Simulation summary

crystal & case & method & remark & log10 of the uptake rate on W(110) over that on Si3N4 (150 °C) \\
\hline
bare W(110) versus amorphous Si$_3$N$_4$ with 4.3 NH$_2$ and 4.3 NH per nm² & initial uptake of tricarbonyl(cycloheptatriene)molybdenum after the inhibitor trimethoxy(propyl)silane (100 Pa; a full layer wherever it stays), partial pressure of the precursor: 10 Pa & transition-state theory on rev-vdW-DF2//r2SCAN+rVV10 (no better than guessing on published processes) & this method missed its lab check on sticking probabilities; first steps on ideal surfaces, not a film's selectivity; one patch of a glass that a learned potential made; the slab has a lower form; this approach missed its lab check on selectivity & 1.5 \\